{"formula": "(La, Ta)-codoped t-Hf₀.₅Zr₀.₅O₂ (P42/nmc) with dopants on 6.25% and 6.25% of cation sites, respectively", "case": "in-plane lattice fixed to the polar phase's (001) plane at +2% biaxial strain, most stable orientation of this phase, one Hf₁₄Zr₁₄La₂Ta₂O₆₄ special quasirandom structure", "xc": "r2SCAN+rVV10", "remark": "the tetragonal cell is distorted, and is tetragonal only on average", "mean Born dynamical charge of La [e]": 4.29, "mean Born dynamical charge of Hf [e]": 5.14, "mean Born dynamical charge of Zr [e]": 5.19, "mean Born dynamical charge of Ta [e]": 6.07, "mean Born dynamical charge of O [e]": -2.58}
{"formula": "Hf₀.₅Zr₀.₅O₂ in the monoclinic P21/c phase, La substituting on 12.5% of cation sites and F on 6.25% of anion sites", "case": "no applied stress, one SQS realization with cell contents Hf₁₄Zr₁₄La₄O₆₀F₄", "xc": "r2SCAN+rVV10", "mean Born dynamical charge of La [e]": 4.33, "mean Born dynamical charge of Hf [e]": 5.12, "mean Born dynamical charge of Zr [e]": 5.20, "mean Born dynamical charge of O [e]": -2.59, "mean Born dynamical charge of F [e]": -1.56}